At the r2SCAN+rVV10 level, a short-circuited TiN(111)/Hf0.5Zr0.5O2(001)/TiN(111) capacitor with a polar Pca2_1 film and Ti-terminated electrodes (8 cation planes thick, ordered alloy, rock-salt TiN strained to fit the film, abrupt single-domain model, polarization counted from cubic fluorite, with Mo in place of the metal of the electrode's first plane at its top interface, at the bottom electrode) (remark: this method missed its lab check; includes any change in the interface's bonding) shows a change in the electron barrier on polarization switching (pointing away from the electrode minus toward it) of 0.59 eV and an effective screening length of 0.049 Å.